DFT results

Compound	Case	Theory	Shortest bond of Be (at its best place at the wall) [Å]	Bader charge of Be (at its best place at the wall) [e]	Shortest bond of Be (in its preferred domain) [Å]	Bader charge of Be (in its preferred domain) [e]
Be substituting for Ga at the 180° domain wall on (101̄0) in wurtzite GaN	IDB*-type inversion domain wall (zigzag), defect in the -1 charge state, areal defect density 1/99 Å⁻²	r2SCAN+rVV10	1.80	1.73	1.82	1.73